SevenNet-l3i5 (machine-learned potential) gives orthorhombic Cu₂GeS₂Te (Imm2, no. 44) (+2% uniaxial strain parallel to [010]) a cell volume per atom of 22 A^3/atom.

DFT-LDA gives trigonal TaWCSe₂ (P3m1, no. 156) a formation enthalpy of -0.6 eV per atom.